DFT results

## Al8SbAs7 in F-43m, vanadium (V, which isn't a vacancy) on Al's site, an ordered alloy, on the 16e site with 3 As + 1 Sb neighbours at a mean 2.49 Å
r2SCAN results
distance between V and its nearest neighbor As in the +1 charge state: 2.43 Å
off-centre displacement of the V atom at charge +1: 0.14 Å
distance between V and its nearest neighbor As in the 0 charge state: 2.47 Å
off-centre displacement of the V atom at charge 0: 0.08 Å